According to GGA-PBEsol, HgCdSeTe (Pmm2) (in the HgZnSeTe lattice) has a mean distance to the nearest neighbour of 2.604 Å and a mean distance from the Cd site to its 4 nearest neighbours of 2.630 Å.
At the PBE+D3(BJ) level, SnPbO₂ (P4mm) (-4.5% equibiaxial strain in (001), other strain components zero) shows a mean distance to the nearest neighbour of 2.204 Å, a shortest distance from Sn to its first shell of neighbours of 2.163 Å and a longest distance from Sn to its first shell of neighbours of 2.163 Å.
At the GGA-PBEsol level, HfZrCN (R3m) (-2.4% biaxial strain in the (0001) plane, other dimensions held) shows a mean distance to the nearest neighbour of 2.244 Å, a shortest distance from Zr to its first shell of neighbours of 2.262 Å and a longest distance from Zr to its first shell of neighbours of 2.281 Å.
According to r²SCAN, InGa₃As₂Sb₂ (Amm2) (+4.5% equibiaxial strain in (010), other strain components zero) has a mean distance to the nearest neighbour of 2.629 Å, a shortest distance from Sb to its first shell of neighbours of 2.657 Å and a longest distance from Sb to its first shell of neighbours of 2.830 Å.
At the GGA-PBEsol level, a 2D sheet of GaSbTe₃ (in the InSbTe₃ lattice) shows a mean distance to the nearest neighbour of 2.911 Å, a height between the outermost atoms of 6.736 Å and a mean distance from the Ga site to its 6 nearest neighbours of 2.912 Å.
According to r2SCAN+rVV10, In₂Al₄N₃Sb₃ (P3m1) (in the Ga₂Al₄N₃Sb₃ lattice) has a mean distance to the nearest neighbour of 2.233 Å and a mean distance from the In site to its first shell of neighbours of 2.157 Å.
According to GGA-PBE, In₃GaSbAs₃ (Pm) (-2.25% equibiaxial strain in (001), other strain components zero) has a mean distance to the nearest neighbour of 2.587 Å, a shortest distance from As to its first shell of neighbours of 2.487 Å and a longest distance from As to its first shell of neighbours of 2.723 Å.
According to GGA-PBEsol, PbGeSi14 (P-42m) (+2% biaxial strain in the (100) plane, other dimensions held) has a mean distance to the nearest neighbour of 2.410 Å, a shortest distance from Ge to its first shell of neighbours of 2.416 Å and a longest distance from Ge to its first shell of neighbours of 2.416 Å.